DFT results

a (112)-oriented silver perrhenate scheelite surface was studied in r²SCAN, where its surface energy per unit area equals 0.25 J m-2.
Within r²SCAN, a (101)-oriented monoclinic SrPt2As2 surface (P2_1/c, no. 14) is found to have a surface energy per unit area of 0.70 J m-2.
The (001) surface of Pd3Hg (I4/mmm) was studied in r²SCAN, where its surface energy per unit area equals 1.42 J m-2.
Within r²SCAN, a (110)-oriented orthorhombic aluminium fluoride surface (Cmcm, no. 63) (another cut) (remark: may be polar) is found to have a surface energy per unit area of 2.76 J m-2.
Within RPBE, a (113)-oriented orthorhombic SrPd5Sn3 surface (Cmcm, no. 63) is found to have a surface energy per unit area of 0.70 J m-2.
Within r²SCAN+rVV10, the (210) surface of Zn2Si2SbAs3 (C2) is found to have a surface energy per unit area of 0.88 J m-2.
The (331) surface of LiRh2Ge (Fm-3m) was studied in r²SCAN, where its surface energy per unit area equals 1.87 J m-2.
a (131)-oriented orthorhombic Tl5Pb surface (Cmmm, no. 65) was studied in r²SCAN, where its surface energy per unit area equals 0.34 J m-2.
Within r²SCAN, a (110)-oriented cubic Mn3Co4Al surface (Im-3m, no. 229) is found to have a surface energy per unit area of 2.42 J m-2.
a (10-14)-oriented rhombohedral CaHf(BO3)2 surface (R-3, no. 148) was studied in LDA, where its surface energy per unit area equals 1.04 J m-2.
The (11-2) surface of La4Zn2N (C2/m) was studied in r²SCAN, where its surface energy per unit area equals 0.77 J m-2.
a (10-11)-oriented trigonal IrGe4 surface (P3_121, no. 152) (another cut) was studied in r²SCAN, where its surface energy per unit area equals 0.97 J m-2.
Within r²SCAN, a (213)-oriented tetragonal Cu2PS4 surface (I-42m, no. 121) is found to have a surface energy per unit area of 0.36 J m-2.
The (101) surface of Ca2Eu2In2N (I41/amd) was studied in r²SCAN, where its surface energy per unit area equals 0.74 J m-2.
a (001)-oriented monoclinic PdGa15Ge4Sb8Te4 surface (Cm, no. 8) was studied in r²SCAN+rVV10, where its surface energy per unit area equals 0.74 J m-2.
Within r²SCAN, a (010)-oriented triclinic Mg8Cd15SiS24 surface (P1, no. 1) is found to have a surface energy per unit area of 0.34 J m-2.